1. Cl substituting for Ni at the Σ11 (113)[1-10] symmetric tilt grain boundary in fluorite NiSi2, substituting on the most compressed Ni site, one solute atom per 0.72 nm²: r²SCAN (remark: not checked against measurements; the solute relaxes over 1 Å off that site) segregation energy from a substitutional site in bulk NiSi2 (negative if bound) -1.07 eV